According to DFT (r2SCAN), TlBiMoO5 (P-1) has a bulk modulus of 21 GPa.
According to DFT (r2SCAN), AsNSr$_2$Zn (P4/mmm) has a shear modulus of 44 GPa and a Young's modulus of 107 GPa.
At the r2SCAN+rVV10 level, Ba$_8$Si$_2$Te$_7$ (P2/c) shows a volume of 42 Å³/atom.
At the r2SCAN+rVV10 level, Hg$_8$Mg$_2$S$_9$Se (P$\bar{4}$m2) shows a density of 6.64 g/cm³, an energy above competing phases of 49 meV/atom and a cohesive energy of 2.48 eV/atom.